DFT results

formula & symmetry & theory & energy of formation [eV per atom] \\
\hline
YNb$_2$Ru$_3$ & No. 123 & MACE-MPA-0 (machine-learned potential) & -0.30 \\